DFT results

| Crystal | Space group | Method | Result |
|---|---|---|---|
| ZrSeS | P3m1 | r2SCAN+rVV10 | average vibrational frequency of the zirconium atoms 153 1/cm; average vibrational frequency of the selenium atoms 150 1/cm; average vibrational frequency of the sulfur atoms 248 1/cm |
| ReCr2O6 | P42/mnm | r2SCAN+U | average vibrational frequency of the chromium atoms 319 1/cm; average vibrational frequency of the rhenium atoms 203 1/cm; average vibrational frequency of the oxygen atoms 498 1/cm |